{"compound": "4H-SiC", "space_group": "P63mc, No. 186", "system": "fluorine–carbon defect pair (F_i–C_Si), h configuration on the Si sublattice, M(q = +1) = 0 μ_B, M(q = 0) = 1 μ_B", "method": "r²SCAN + one-dimensional multiphonon theory with HSE06 coupling", "remark": "one charge is never the lowest (negative U); other routes probably dominate; such values missed their lab check badly, and real capture can be far faster", "direct multiphonon capture cross-section at 300 K (electron capture at charge +1) [cm²]": 1.2e-15, "direct multiphonon capture cross-section at 300 K (hole capture at charge 0) [cm²]": 9.1e-18}